First-principles data

Task: estimate the DFT-r2SCAN result for Zr4SnTa2O14 [C2/c, #15].
Answer: net magnetic moment μ 0.00 μ_B/atom

Q: What does HSEsol give for AlSb?
A: The calculated E_g (direct) is 2.36 eV, the calculated SOC-corrected band gap is 1.45 eV, the mass per unit volume is 4.29 g/cm3 and the formation energy ΔE_cp relative to the most competing phases is -262 meV per atom.
Experimentally, it has a smallest direct gap of 2.22 eV (single crystal, 300 K, p-type, electroreflectance), a band gap of 1.63 eV (zincblende) and a density of 4.26 g/cm³ (cubic, 298 K).

Task: estimate the DFT-r2SCAN result for Hf3Pt3GaSn2 (132) [Imm2, #44].
Answer: γ_surf 1.82 J/m^2

Task: estimate the DFT-r2SCAN result for Cu3VO4 [C2/c, #15].
Answer: shear modulus 23 GPa and Young's modulus 64 GPa

Task: estimate the DFT-r2SCAN result for Rb5NaAl3O3(BO3)3 [P-6, #174].
Answer: mean atomic volume 17.4 Å³/atom

Q: What does DFT-r2SCAN give for Mg31TiIrV15O72 [P3]?
A: The mean atomic volume is 9.9 Å³/atom.

Q: What does DFT-r2SCAN give for Na6Th7GeF30 [R-3]?
A: The mass per unit volume is 6.59 g/cm3, the formation energy ΔE_cp relative to the most competing phases is 22 meV per atom and the crystal binding energy relative to isolated atoms is 5.66 eV per atom.

Q: What does r²SCAN+rVV10 give for Ca2IrAs [Amm2, #38]?
A: The net magnetic moment μ is 0.00 μ_B/atom.